First-principles data

Within a calculation of effective masses (r2SCAN on HSE06's structure, without spin-orbit coupling), NaTaO2 (P6_3/mmc) is found to have a r²SCAN mean hole effective mass mh* of 0.70 m_0, an electron DOS mass of 4.05 m_0, an electron effective mass in the lightest direction of 0.76 m_0, an electron effective mass in the heaviest direction of 1.94 m_0, a splitting between the lowest and next conduction bands at the conduction band minimum of 0.55 eV and a m*_DOS,h of 0.70 m_0.
Within a calculation of effective masses (r2SCAN on HSE06's structure, without spin-orbit coupling), GaAlN2 (Pmn21) is found to have a r²SCAN mean hole effective mass mh* of 0.87 m_0, an electron DOS mass of 0.25 m_0, an electron effective mass in the lightest direction of 0.25 m_0, an electron effective mass in the heaviest direction of 0.27 m_0, a splitting between the lowest and next conduction bands at the conduction band minimum of 0.46 eV and a m*_DOS,h of 1.71 m_0.
Within a calculation of effective masses (r2SCAN on HSE06+D3's structure, without spin-orbit coupling), ordered Sr0.5Ca0.5Se0.5S1.5 (C2) is found to have a r²SCAN mean hole effective mass mh* of 0.48 m_0, an electron DOS mass of 1.38 m_0, an electron effective mass in the lightest direction of 0.21 m_0, an electron effective mass in the heaviest direction of 2.04 m_0, a splitting between the lowest and next conduction bands at the conduction band minimum of 0.83 eV and a m*_DOS,h of 0.60 m_0.
Within a calculation of effective masses (r2SCAN on HSE06's structure, without spin-orbit coupling), SnGeO3 (R-3) is found to have a r²SCAN mean hole effective mass mh* of 0.66 m_0, an electron DOS mass of 3.75 m_0, an electron effective mass in the lightest direction of 0.90 m_0, an electron effective mass in the heaviest direction of 1.54 m_0, a splitting between the lowest and next conduction bands at the conduction band minimum of 0.82 eV and a m*_DOS,h of 0.78 m_0.
spinel cadmium aluminate was studied in a calculation of effective masses (r2SCAN on HSE06's structure, without spin-orbit coupling), where its r²SCAN mean hole effective mass mh* equals 1.53 m_0, its electron DOS mass equals 0.34 m_0, its electron effective mass in the lightest direction equals 0.35 m_0, its electron effective mass in the heaviest direction equals 0.35 m_0, its splitting between the lowest and next conduction bands at the conduction band minimum equals 4.28 eV and its m*_DOS,h equals 7.73 m_0.
RbLaO2 (R-3m) was studied in a calculation of effective masses (r2SCAN on HSE06's structure, without spin-orbit coupling), where its r²SCAN mean hole effective mass mh* equals 2.11 m_0, its electron DOS mass equals 1.53 m_0, its electron effective mass in the lightest direction equals 0.64 m_0, its electron effective mass in the heaviest direction equals 0.73 m_0, its splitting between the lowest and next conduction bands at the conduction band minimum equals 2.04 eV and its m*_DOS,h equals 8.20 m_0.
Ba2BiSbO6 (R-3) was studied in a calculation of effective masses (r2SCAN on HSE06's structure, without spin-orbit coupling), where its r²SCAN mean hole effective mass mh* equals 0.82 m_0, its electron DOS mass equals 0.78 m_0, its electron effective mass in the lightest direction equals 0.37 m_0, its electron effective mass in the heaviest direction equals 0.39 m_0, its splitting between the lowest and next conduction bands at the conduction band minimum equals 2.47 eV and its m*_DOS,h equals 3.02 m_0.
AgAuCl4 (C2/c) was studied in a calculation of effective masses (r2SCAN on HSE06+D3's structure, without spin-orbit coupling), where its r²SCAN mean hole effective mass mh* equals 1.64 m_0, its electron DOS mass equals 1.55 m_0, its electron effective mass in the lightest direction equals 0.72 m_0, its electron effective mass in the heaviest direction equals 4.14 m_0, its splitting between the lowest and next conduction bands at the conduction band minimum equals 0.46 eV and its m*_DOS,h equals 1.67 m_0.
Within a calculation of effective masses (r2SCAN on HSE06's structure, without spin-orbit coupling), calcite-type aluminum orthoborate (R-3c) is found to have a r²SCAN mean hole effective mass mh* of 1.87 m_0, an electron DOS mass of 1.59 m_0, an electron effective mass in the lightest direction of 1.02 m_0, an electron effective mass in the heaviest direction of 1.08 m_0, a splitting between the lowest and next conduction bands at the conduction band minimum of 1.51 eV and a m*_DOS,h of 3.67 m_0.
Within a calculation of effective masses (r2SCAN on HSE06's structure, without spin-orbit coupling), Ruddlesden-Popper barium orthoplumbate is found to have a r²SCAN mean hole effective mass mh* of 1.96 m_0, an electron DOS mass of 0.47 m_0, an electron effective mass in the lightest direction of 0.44 m_0, an electron effective mass in the heaviest direction of 0.50 m_0, a splitting between the lowest and next conduction bands at the conduction band minimum of 2.99 eV and a m*_DOS,h of 6.96 m_0.
cubic calcium titanate (Pm-3m) was studied in a calculation of effective masses (r2SCAN on HSE06's structure, without spin-orbit coupling), where its r²SCAN mean hole effective mass mh* equals 1.79 m_0, its electron DOS mass equals 2.15 m_0, its electron effective mass in the lightest direction equals 0.66 m_0, its electron effective mass in the heaviest direction equals 0.66 m_0, its splitting between the lowest and next conduction bands at the conduction band minimum equals 0.00 eV and its m*_DOS,h equals 4.93 m_0.
double perovskite Ba2ZnMoO6 was studied in a calculation of effective masses (r2SCAN on HSE06's structure, without spin-orbit coupling), where its r²SCAN mean hole effective mass mh* equals 1.04 m_0, its electron DOS mass equals 3.38 m_0, its electron effective mass in the lightest direction equals 1.59 m_0, its electron effective mass in the heaviest direction equals 1.59 m_0, its splitting between the lowest and next conduction bands at the conduction band minimum equals 0.90 eV and its m*_DOS,h equals 9.64 m_0.
Within a calculation of effective masses (r2SCAN on HSE06's structure, without spin-orbit coupling), Mg2H2Te (P-3m1) is found to have a r²SCAN mean hole effective mass mh* of 0.60 m_0, an electron DOS mass of 0.87 m_0, an electron effective mass in the lightest direction of 0.28 m_0, an electron effective mass in the heaviest direction of 0.40 m_0, a splitting between the lowest and next conduction bands at the conduction band minimum of 1.60 eV and a m*_DOS,h of 0.61 m_0.
RhPS (P2_13) was studied in a calculation of effective masses (r2SCAN on HSE06's structure, without spin-orbit coupling), where its r²SCAN mean hole effective mass mh* equals 0.45 m_0, its electron DOS mass equals 8.79 m_0, its electron effective mass in the lightest direction equals 1.51 m_0, its electron effective mass in the heaviest direction equals 1.51 m_0, its splitting between the lowest and next conduction bands at the conduction band minimum equals 0.52 eV and its m*_DOS,h equals 2.46 m_0.
Within a calculation of effective masses (r2SCAN on HSE06's structure, without spin-orbit coupling), CaTiN2 (Pmmn) is found to have a r²SCAN mean hole effective mass mh* of 0.63 m_0, an electron DOS mass of 1.14 m_0, an electron effective mass in the lightest direction of 0.21 m_0, a splitting between the lowest and next conduction bands at the conduction band minimum of 1.71 eV, a m*_DOS,h of 0.85 m_0 and a minimum eigenvalue of the hole effective-mass tensor of 0.45 m_0.
silver tantalate (P4/mbm) was studied in a calculation of effective masses (r2SCAN on HSE06's structure, without spin-orbit coupling), where its r²SCAN mean hole effective mass mh* equals 1.43 m_0, its electron DOS mass equals 1.35 m_0, its electron effective mass in the lightest direction equals 0.31 m_0, its electron effective mass in the heaviest direction equals 0.60 m_0, its splitting between the lowest and next conduction bands at the conduction band minimum equals 0.00 eV and its m*_DOS,h equals 2.10 m_0.
cubic lead hafnate (Pm-3m) was studied in a calculation of effective masses (r2SCAN on HSE06's structure, without spin-orbit coupling), where its r²SCAN mean hole effective mass mh* equals 1.40 m_0, its electron DOS mass equals 0.63 m_0, its electron effective mass in the lightest direction equals 0.30 m_0, its electron effective mass in the heaviest direction equals 0.30 m_0, its splitting between the lowest and next conduction bands at the conduction band minimum equals 1.95 eV and its m*_DOS,h equals 4.52 m_0.
Experimentally, GaN (P63mc) has a hole mass of 0.6 m_e (300 K). Experimentally, GaN (wurtzite) has an electron mass of 0.2 m_e (Gamma valley). Within a calculation of effective masses (r2SCAN on HSE06's structure, without spin-orbit coupling), rock salt gallium nitride is found to have a r²SCAN mean hole effective mass mh* of 0.63 m_0, an electron DOS mass of 0.54 m_0, an electron effective mass in the lightest direction of 0.25 m_0, an electron effective mass in the heaviest direction of 0.25 m_0, a splitting between the lowest and next conduction bands at the conduction band minimum of 5.00 eV and a m*_DOS,h of 5.78 m_0.
Within a calculation of effective masses (r2SCAN on HSE06's structure, without spin-orbit coupling), Pb2ThO4 (P-3m1) is found to have a r²SCAN mean hole effective mass mh* of 2.43 m_0, an electron DOS mass of 0.59 m_0, an electron effective mass in the lightest direction of 0.42 m_0, an electron effective mass in the heaviest direction of 0.60 m_0, a splitting between the lowest and next conduction bands at the conduction band minimum of 2.75 eV and a m*_DOS,h of 9.50 m_0.
gamma-TeO2 (P212121) was studied in a calculation of effective masses (r2SCAN on HSE06's structure, without spin-orbit coupling), where its r²SCAN mean hole effective mass mh* equals 2.85 m_0, its electron DOS mass equals 2.02 m_0, its electron effective mass in the lightest direction equals 0.59 m_0, its electron effective mass in the heaviest direction equals 1.11 m_0, its splitting between the lowest and next conduction bands at the conduction band minimum equals 0.43 eV and its m*_DOS,h equals 3.42 m_0.
CaMg2P2 (P-3m1) was studied in a calculation of effective masses (r2SCAN on HSE06's structure, without spin-orbit coupling), where its r²SCAN mean hole effective mass mh* equals 0.52 m_0, its electron DOS mass equals 1.61 m_0, its electron effective mass in the lightest direction equals 0.31 m_0, its electron effective mass in the heaviest direction equals 2.22 m_0, its splitting between the lowest and next conduction bands at the conduction band minimum equals 2.21 eV and its m*_DOS,h equals 0.65 m_0.
Ba2CdWO6 (C2/m) was studied in a calculation of effective masses (r2SCAN on HSE06's structure, without spin-orbit coupling), where its r²SCAN mean hole effective mass mh* equals 0.98 m_0, its electron DOS mass equals 3.16 m_0, its electron effective mass in the lightest direction equals 1.85 m_0, its electron effective mass in the heaviest direction equals 2.17 m_0, its splitting between the lowest and next conduction bands at the conduction band minimum equals 0.55 eV and its m*_DOS,h equals 7.16 m_0.
Within a calculation of effective masses (r2SCAN on HSE06's structure, without spin-orbit coupling), Ba2HfPoO6 (R-3) is found to have a r²SCAN mean hole effective mass mh* of 0.49 m_0, an electron DOS mass of 1.73 m_0, an electron effective mass in the lightest direction of 0.52 m_0, an electron effective mass in the heaviest direction of 0.63 m_0, a splitting between the lowest and next conduction bands at the conduction band minimum of 0.26 eV and a m*_DOS,h of 0.67 m_0.
Within a calculation of effective masses (r2SCAN on HSE06's structure, without spin-orbit coupling), MgZnTiO4 (Imma) is found to have a r²SCAN mean hole effective mass mh* of 1.92 m_0, an electron DOS mass of 1.08 m_0, an electron effective mass in the lightest direction of 0.82 m_0, an electron effective mass in the heaviest direction of 1.96 m_0, a splitting between the lowest and next conduction bands at the conduction band minimum of 0.68 eV and a m*_DOS,h of 2.75 m_0.
Within a calculation of effective masses (r2SCAN on HSE06's structure, without spin-orbit coupling), sodium lanthanum oxide (I4_1/amd) is found to have a r²SCAN mean hole effective mass mh* of 1.23 m_0, an electron DOS mass of 0.46 m_0, an electron effective mass in the lightest direction of 0.37 m_0, an electron effective mass in the heaviest direction of 0.53 m_0, a splitting between the lowest and next conduction bands at the conduction band minimum of 1.06 eV and a m*_DOS,h of 8.74 m_0.
K2ZnO2 (Ibam) was studied in a calculation of effective masses (r2SCAN on HSE06's structure, without spin-orbit coupling), where its r²SCAN mean hole effective mass mh* equals 5.36 m_0, its electron DOS mass equals 0.39 m_0, its electron effective mass in the lightest direction equals 0.35 m_0, its electron effective mass in the heaviest direction equals 0.45 m_0, its splitting between the lowest and next conduction bands at the conduction band minimum equals 3.49 eV and its m*_DOS,h equals 7.77 m_0.
Within a calculation of effective masses (r2SCAN on HSE06's structure, without spin-orbit coupling), NaLaTiO4 (P4/nmm) is found to have a r²SCAN mean hole effective mass mh* of 7.23 m_0, an electron DOS mass of 2.47 m_0, an electron effective mass in the lightest direction of 0.61 m_0, a splitting between the lowest and next conduction bands at the conduction band minimum of 0.00 eV, a m*_DOS,h of 13.85 m_0 and a minimum eigenvalue of the hole effective-mass tensor of 4.98 m_0.
Within a calculation of effective masses (r2SCAN on HSE06's structure, without spin-orbit coupling), ZnAl2O4 spinel (Fd-3m) is found to have a r²SCAN mean hole effective mass mh* of 1.84 m_0, an electron DOS mass of 0.37 m_0, an electron effective mass in the lightest direction of 0.38 m_0, an electron effective mass in the heaviest direction of 0.38 m_0, a splitting between the lowest and next conduction bands at the conduction band minimum of 3.42 eV and a m*_DOS,h of 7.91 m_0.
Within a calculation of effective masses (r2SCAN on HSE06's structure, without spin-orbit coupling), calcite-type gallium borate is found to have a r²SCAN mean hole effective mass mh* of 2.38 m_0, an electron DOS mass of 0.66 m_0, an electron effective mass in the lightest direction of 0.46 m_0, an electron effective mass in the heaviest direction of 1.47 m_0, a splitting between the lowest and next conduction bands at the conduction band minimum of 2.31 eV and a m*_DOS,h of 10.46 m_0.
In2Zr(BO3)2 (R-3) was studied in a calculation of effective masses (r2SCAN on HSE06's structure, without spin-orbit coupling), where its r²SCAN mean hole effective mass mh* equals 3.60 m_0, its electron DOS mass equals 3.19 m_0, its electron effective mass in the lightest direction equals 0.58 m_0, its electron effective mass in the heaviest direction equals 7.82 m_0, its splitting between the lowest and next conduction bands at the conduction band minimum equals 1.01 eV and its m*_DOS,h equals 4.75 m_0.
Li3AgS2 (Ibam) was studied in a calculation of effective masses (r2SCAN on HSE06's structure, without spin-orbit coupling), where its r²SCAN mean hole effective mass mh* equals 0.63 m_0, its electron DOS mass equals 0.72 m_0, its electron effective mass in the lightest direction equals 0.42 m_0, its electron effective mass in the heaviest direction equals 0.48 m_0, its splitting between the lowest and next conduction bands at the conduction band minimum equals 0.39 eV and its m*_DOS,h equals 0.67 m_0.
Ba4Hf3PoO12 (R-3) was studied in a calculation of effective masses (r2SCAN on HSE06's structure, without spin-orbit coupling), where its r²SCAN mean hole effective mass mh* equals 1.50 m_0, its electron DOS mass equals 2.34 m_0, its electron effective mass in the lightest direction equals 1.05 m_0, its electron effective mass in the heaviest direction equals 19.53 m_0, its splitting between the lowest and next conduction bands at the conduction band minimum equals 0.08 eV and its m*_DOS,h equals 1.29 m_0.